First-principles data

Task: estimate the DFT (PBEsol) result for Ga4AlBN6 in R3, no. 146 (P = 2 GPa).
Answer: average volume per atom 10.1 Å3/atom

Task: estimate the DFT (PBEsol) result for Sn2AsSe in R-3m, no. 166 (lattice fixed to that of Sn2AsTe).
Answer: ab-plane ρ × λ 10.45 10⁻¹⁶ Ω m² and out-of-plane (c-axis) ρλ product 12.36 10⁻¹⁶ Ω m²

Q: What does DFT-LDA give for SrHOBr in P63mc?
A: The hole effective mass mh* harmonically averaged over directions is 1.246 m_e.

Task: estimate the PET-MAD-S 1.6 (machine-learned potential) result for ordered Cs0.4Li0.6At in C2/m, no. 12 (+3.6% (100) biaxial strain, out-of-plane dimension fixed) (remark: doubtful: it relaxed to a cell whose proportions differ from the given one's by over 8%).
Answer: lowest zone-center optical phonon frequency (negative if imaginary) 17.74 cm-1